[Boltzmann equation in r²SCAN] Zn2SiO4-III [Pnma]: ratio of coherence conductivity κ_c to total lattice thermal conductivity κ_L at 300 K (BTE with the r2SCAN functional) = 1.90 %, ratio of maximum to minimum directional lattice thermal conductivity at 300 K from the Boltzmann transport equation with the r2SCAN functional = 1.45, smallest eigenvalue of the κ_L tensor at 300 K (r2SCAN-BTE) = 8.83 W/m-K, average frequency-normalised phonon linewidth at 300 K (Boltzmann transport, r2SCAN) = 1.25 %, direction-averaged lattice contribution to the thermal conductivity at 300 K from Boltzmann transport theory at the r2SCAN level = 11.46 W/m-K
[r2SCAN] Hf₂Ta₂Rh [I4/mmm], (105) surface: electron work function = 4.49 eV
[HSEsol] CuAl₅Se₈ [F4̄3m]: net spin moment = 0.00 Bohr magnetons per atom
[r2SCAN] Mg₂CdZnS₄ [I4̄2m], (102) surface: VBM depth below vacuum = 6.54 eV
[r²SCAN+U] Ba₂SrY₂Cu₂PtO₁₀ [C2/m]: volume per atom = 14.0 Å^3/atom
[r²SCAN0] HfSiO4 [I41/amd]: optical permittivity ε_opt = 3.42, min. optical phonon freq. (Γ point) = 150 cm^-1, frequency of the highest optical mode at the Γ point (LO–TO splitting included) = 1145 cm^-1 [lab value: HfSiO4 (phase not stated): electronic permittivity 3.8]
[r2SCAN] LaY₂Mg₂ [I4/mmm]: shear modulus = 21 GPa, E-modulus = 53 GPa
[Kwant, on bands from HSE06 with spin-orbit coupling] CuInGeSe4 [I-4]: peak tunnelling current density under forward bias = 2.86 log₁₀ of A/cm², tunneling resistance-area product (RA) at zero bias = -4.3 log₁₀ of Ω cm², J_tunnel at 0.3 V reverse bias = 4.5 log₁₀ of A/cm²
[HSE06] Cd₃In₂S₆ [R3]: computed band-gap energy = 2.28 eV
[PBEsol] TaCoB2 [Pnma]: bulk modulus B_0 = 316 GPa
[r²SCAN+rVV10] InSnS3 [R-3], (2-1-16) surface (remark: perhaps lowered by a distortion): surface formation energy = 0.33 J/m^2
[rev-vdW-DF2] RbSO₂F (rubidium fluorosulfite) [P2₁/m]: ρ = 2.94 g/cm³, formation energy with respect to competing phases = 10 meV per atom
[r2SCAN] HfTaRe [Imma]: volume per atom = 18.4 Å^3/atom
[r²SCAN+rVV10] CuAu-I ordered InGaAs₂, (110) surface: surface formation energy = 0.91 J/m^2
[r2SCAN] stannite-type Cu₂HgGeS₄: net spin moment = 0.00 Bohr magnetons per atom
[HSE06 with spin-orbit coupling, on the junction's k-mesh] InGeSe3 [P-31m]: computed band gap of the junction material with spin-orbit coupling = 1.49 eV